First-principles data

r2SCAN meta-GGA predicts that LaLiO6Sn2 (R3, no. 146) (remark: without LO-TO splitting) has a highest zone-center phonon frequency of 747 cm⁻¹. DFT-LDA predicts that Cd2CuGaS4 (I-4, no. 82) (remark: without LO-TO splitting) has a highest zone-center phonon frequency of 355 cm⁻¹.